Calculated properties

Compound	Space group	System	Functional	Result
V₂Se	P4/nmm	-	r²SCAN	electronic DOS in a window of about ±0.2 eV centered on the Fermi energy 0.772 states/eV per atom
B₂PSb	R3m	(112̄0) facet, thickness t = 8.6 Å	sX-LDA	ionization potential 5.41 eV
Y₅Sc₄Rh₄	I4/m	-	r²SCAN	electronic DOS in a window of about ±0.4 eV centered on the Fermi energy 0.938 states/eV per atom
LiC2HO2	P-1	(010) surface, 14.1 Å film	PBEsol	specific surface energy 0.29 J/m²